formula; space group; case; functional; remark; result
amorphous-phase Ga2O3; -; "O atom (bonded to 3 Ga; 3.22 Å from the defect) at an O vacancy holding one H (charge -1; as H on metal; the missing O was bonded to 3 Ga; nearest metals Ga at 1.6 Å, Ga at 1.6 Å, Ga at 2.1 Å, Ga at 3.3 Å and Ga at 3.4 Å)"; HSE06 on r2SCAN geometries; "such values missed their lab check; a learned potential made the glass; metals trap two of the electrons, and in HSE06 such forms are almost never as stable as charge +1"; ¹⁷O quadrupole coupling C_Q (eQV_zz/h) 5.52 MHz
reduced-density amorphous InGaZnO4 (ρ = 5.53 g cm⁻³); -; "Zn atom (bonded to 5 O; 2.57 Å from the defect) at interstitial H (charge -1; as a hydroxyl; nearest metals Zn at 2.4 Å, Zn at 2.6 Å, In at 2.8 Å, Zn at 3.2 Å and In at 3.3 Å)"; r2SCAN; "not checked against measurements; a learned potential made the glass; metals trap two of the electrons, and in HSE06 such forms are almost never as stable as charge +1; without the cell's charged background, about 0.2 eV higher per unit of positive charge; with the core hole its sign may differ"; "Zn 1s binding energy shift in the initial-state approximation, relative to the Zn mean in the pristine film -0.36 eV; initial-state Zn 1s core-level shift (CLS) from the same atom's binding energy in the pristine structure -0.12 eV"
α-Co; P6_3/mmc, No. 194; -; optB88-vdW; -; relative change in optimized cell volume vs. vdW-DF2-B86R (rev-vdW-DF2) 1.4 %
monoclinic HfO2; P21/c; interstitial Ir, net spin 1 μB at charge 0 and 0 μB at charge -1, in a metastable form at charge 0; HSE06; "one charge is never the lowest (negative U); the host also self-traps holes; such energies were too low in their lab check"; "vertical emission energy for radiative hole capture at charge state -1 2.37 eV; vertical photoionisation energy for hole release from charge state 0 4.51 eV"
grain boundary diffusion of Ge along the Σ5 (310)[001] symmetric tilt grain boundary in fcc Au; -; -; PBEsol; "the same calculation in r2SCAN missed its lab check; may depend on the cell's width"; energy of interstitial or interstitialcy Ge above the most favourable Ge configuration there 0.33 eV
the reaction BBB* → B2* + B* on Si-terminated NiSi2(111); -; -; RPBE//rev-vdW-DF2; "the surface itself rearranges; the top lies below the separated reactants or products"; transition-state energy relative to the adsorbed reactant 0.85 eV
Hf0.5Zr0.5O2 with the tetragonal P42/nmc structure; -; clamped to the polar phase's (111) plane at 0% biaxial strain, in its own lowest orientation, one quasi-random Hf16Zr16O64 cell; LDA; not checked against measurements; mean electronic dielectric constant 5.40
clean (0001) surface of ruthenium; -; "N atom (in C6H18HfN3; bonded to 2 C and Hf) of the adsorbed product of the step Hf(NMe2)4 → Hf(NMe2)3* + NMe2*, coverage 0.99 per nm²"; r2SCAN on r2SCAN+rVV10 geometries; "the product may have lower forms; the hole is probably overscreened in this small cell"; "atoms-in-molecules (AIM) charge on N with the core vacancy present and its charge counted -1.20 e; extra electrons in the adsorbate's Bader volumes with the core hole relative to the ground state (overestimate of charge transfer) 0.73"
Si dangling bond (backed by two Si and one O) near the interface of SiO2 on Si(001) (model 3); -; 0.7 Å into the Si from interface 2, total charge 0, reaction: Si-H → bare Si + H in a nearby bond; HISS; "one path at one site in one model; the same calculation in HSE06 missed its lab check"; "forward activation energy 3.25 eV; reverse barrier 0.82 eV; reaction energy ΔEr (EFS − EIS) 2.43 eV"
GaN; -; Co substituting for Ga (CoGa), charge -1, spin 3/2, about C3v symmetry, nucleus: Co with 4 N at 2.02 to 2.03 Å, part of the defect and with the most spin; r2SCAN on HSE06 geometries; "transition-metal guests' couplings missed their lab check; the orbital term is left out, and may be large; in a test radical the isotropic part was over 25% off the all-electron value"; "one-third of the trace of the ⁵⁹Co hyperfine tensor -96.9 MHz; ⁵⁹Co dipolar hyperfine term A_dip (A∥ = A_iso + 2A_dip) -2.40 MHz"
molecular N2 trapped interstitially in an amorphous In/Ga/Zn oxide, In:Ga:Zn = 3:2:1; -; at a site beside a void where it rests at charge 0 as an N2 molecule, with N bonded to no metal, and N bonded to In at 2.63 Å, Fermi level at the conduction band minimum, against N2 gas; HSE06; "a learned potential made the glass; not checked against measurements; without dispersion; one site in one model"; E_f (q = 0) 1.28 eV
Si(100)-(2×1) passivated with one Cl per dimer atom (two per dimer); -; etch step Cl2(g) → Cl (held as an anion, near the surface but with no covalent bond to it) + Cl (on the site's own Si and its neighbour Si), with the surface's Si-Si (the named bond) parted (the first reaction of Cl2 near the Si-Si dimer bond of (*Si)2(*SiCl)SiCl), 1.18 nm² cell; transition-state theory on HSE06-D3(BJ)//r2SCAN+rVV10 with a ωB97M-V cluster correction; "r2SCAN+rVV10 missed its lab check on barriers; another bond may react more easily"; "log10 of the rate of passing over the activation barrier in s⁻¹ per available site, gas reactant at 1 Torr, 25 °C -11.8; log10 of the rate of passing over the activation barrier in s⁻¹ per available site, gas reactant at 1 Torr, 250 °C -5.7; log10 of the rate of passing over the activation barrier in s⁻¹ per available site, gas reactant at 1 Torr, 600 °C -2.3; log10 of the surface reaction rate constant in s⁻¹ at 25 °C, from the adsorbed state -4.9; log10 of the surface reaction rate constant in s⁻¹ at 250 °C, from the adsorbed state 2.1"